| Crystal | Space group | Case | Theory | Remark | Result |
|---|---|---|---|---|---|
| the aqueous cleavage of the Si-N bond of SiF3-NHSiH3 (a cluster model of silicon nitride) by OH⁻ | - | 3 further explicit waters, etchant at 1 mol/L, an alternative to the lowest path found, associative path | PBE0-D3(BJ)/SMD//B3LYP-D4 | this method missed its lab check; ωB97M-V's Si-N barriers are far below those from measured etch rates | Gibbs free energy barrier at 25 °C (largest rise from the reactants or any preceding minimum) 56.5 kJ mol⁻¹ |
| bare W(110) | - | reaction Ru(tmm)(CO)3 → C7H5O3Ru* + H* (by C-H scission; Ru(tmm)(CO)3 = tricarbonyl(trimethylenemethane)ruthenium) at a full inhibitor layer of butylphosphonic acid (bound by BuPO3H2 → PC4H10O3* + ½ H2; 5.4 per nm²), less one molecule per cell,, 1.48 nm² cell | optB88-vdW//r2SCAN+rVV10 | not checked against measurements; the reference layer relaxed to a lower form | final-state energy with products adsorbed, relative to reactants at infinite separation 1.26 eV |
| amorphous oxide with a metal composition of In:Ga:Zn = 1:3:6 | - | O atom (bonded to 1 In and 3 Zn; 2.52 Å from the defect) at interstitial H (charge -1; as a hydroxyl; nearest metals Zn at 2.4 Å, Zn at 2.4 Å, In at 2.6 Å, Zn at 2.7 Å and Zn at 2.7 Å) | r²SCAN | such values missed their lab check; a learned potential made the glass; metals trap two of the electrons, and in HSE06 such forms are almost never as stable as charge +1 | ¹⁷O quadrupolar coupling constant C_Q 1.22 MHz; ηQ 0.73 |
| (Zn, Hf)-codoped w-AlN with Zn on 16.7% and Hf on 16.7% of cation sites | - | (0001) film, +1% epitaxial strain, one Al₃₂Zn₈Hf₈N₄₈ SQS supercell | r2SCAN+rVV10 | - | effective coordination number (ECN) of Al 3.9; d_mean(Al), bond length 1.906 Å; effective coordination number (ECN) of Zn 3.9; d_mean(Zn), bond length 2.045 Å; effective coordination number (ECN) of Hf 4.0; d_mean(Hf), bond length 2.051 Å |
| tungsten carbide | P6̄m2, no. 187 | boron atoms randomly occupying carbon lattice sites, 24% of C sites, equivalent to 11.8 per 100 total lattice sites | PBEsol | - | shortest B–B distance 2.80 Å; closest B···C contact 2.83 Å; closest B···W contact 2.19 Å; shortest C–C distance 2.82 Å; closest C···W contact 2.17 Å; shortest W–W distance 2.80 Å |
| missing oxygen atom in amorphous In-Ga-Zn oxide with In, Ga and Zn in the atomic ratio 4:1:1 | - | 174-atom supercell, sample 1 | HSE06 + transition-state theory with r2SCAN prefactors | a learned potential made the glass; not checked against measurements; the highest saddle's energy is only estimated | Arrhenius activation energy of the defect diffusivity (q = +2, 100–400 °C) 1.46 eV; log10 of the diffusion pre-exponential factor D0 in cm²/s, charge state +2, 100 to 400 °C -0.7 |
| elementary step cyclo[C(CHCH₂)CH(O)CHCHCHCH]* + O* -> cyclo[C(CHCH)CH(O)CHCHCHCH]* + OH* on the Ru(101̄5) surface | - | - | rev-vdW-DF2 | - | C-H separation at the saddle point for the dissociating bond 1.40 Å; hydrogen-oxygen distance in the activated complex (bond being formed) 1.23 Å; abs(ν_imag) at the TS, rigid slab 1478 cm^-1; Bader charge on the adsorbate in the transition state (net) -1.78 e; zero-point energy contribution to the forward activation barrier -0.24 eV |
| low-density amorphous InGaZnO₄ (4.75 g/cm³) | - | O atom (bonded to 2 In and 1 Ga; 2.55 Å from the defect) at an O vacancy holding one H (charge +1; as H on metal; the missing O was bonded to 2 In and 1 Ga; nearest metals Ga at 1.7 Å, In at 2.1 Å, Zn at 3.3 Å, In at 3.4 Å and In at 3.6 Å) | r²SCAN | not checked against measurements; a learned potential made the glass; includes a lasting rearrangement of the glass; without the cell's charged background, about 0.2 eV higher per unit of positive charge; with the core hole its sign may differ | initial-state O 1s core-level shift (CLS) from the mean O binding energy in the defect-free film 0.66 eV; initial-state contribution to the O 1s binding energy shift, referenced to the same atom with no defect present 0.47 eV |
| wurtzite-structure Al₀.₇₅Sc₀.₂₅N with 16.7% of its cation sites occupied by Ga | - | (0001) film, -1% epitaxial strain, one Al₂₈Sc₁₂Ga₈N₄₈ SQS supercell | r²SCAN | not checked against measurements | a-axis lattice constant 3.199 Å; lattice constant c 5.111 Å |
| gas-phase reaction Cu(hfac)(PH3) → Cu(hfac) + PH3 | - | hfac: hexafluoroacetylacetonato | ωB97M-V//PBE0-D3(BJ) | this method missed its lab check | BDE_298 140.1 kJ mol⁻¹; ΔG_rxn at 298 K and 1 bar 104 kJ mol⁻¹; ΔG_rxn at 500 K and 1 bar 77 kJ mol⁻¹; ΔG_rxn at 700 K and 1 bar 50 kJ mol⁻¹ |
| bare Co(0001) | - | Si atom (in C3H7ClSi; bonded to C and Cl, and to 2 Co of the surface) of reacted Si(nPr)Cl3 (split into C3H7ClSi (on Co) and 2 × Cl (on Co)), coverage 1.19 per nm² | RPBE ΔSCF on r2SCAN+rVV10 geometries | its lab check passed, but had no case like this; other products may be lower | binding energy Eb of the silicon 2p3/2 level with respect to the Fermi energy after calibration to one experimental line 99.86 eV |
| gaseous MoCl2(CO)3 | - | name: tricarbonyldichloromolybdenum | ωB97M-V without VV10//ωB97X-D3(BJ) | not checked against measurements; a ground state's spin is unsure | isotropic static electronic polarizability 17.5 Å3 |
| gaseous AlCl(NH2) | - | name: amidochloroaluminium | ωB97M-V//ωB97X-D3(BJ) | not checked against measurements | vertical ionization potential 8.19 eV; IE_ad 7.16 eV; vertical EA 1.33 eV; adiabatic electron affinity 1.79 eV; vertical detachment energy (VDE) of the anion 2.21 eV |
| isolated neutral P–Sb atom pair | - | energies in the center-of-mass system, collision at zero impact parameter, lowest state found | scalar-relativistic LDA | not checked against measurements | turning-point distance for a collision energy of 1000 eV 0.564 Å |
| clean Si(001)-2×1 | - | band of the Ge-H stretch of GeH bonded to B, Ge and two Si (one mode per cell) at the reacting site after the step BH3(g) → BH2* + H* (at the two atoms of one dimer (bare Ge and bare Ge)), 2.4 nm² cell | PBEsol | not checked against measurements; the product may have lower forms | IIR per cell (E ⊥ surface) 8.8 km/mol |
| reaction Mo(CH3NCH2)(N(CH3)2)* → Mo(N(CH3)2)* + CH3NCH2* on Mo(321) | - | - | harmonic transition-state theory on RPBE//rev-vdW-DF2 | - | log₁₀ of the forward rate constant kf (s⁻¹) at 200 °C 6.6; log₁₀ of the forward rate constant kf (s⁻¹) at 300 °C 7.8; log₁₀ of the forward rate constant kf (s⁻¹) at 400 °C 8.6; log10 of the reverse rate coefficient in s⁻¹ per surface site at 300 °C, for unit coverages of the reacting species 6.6 |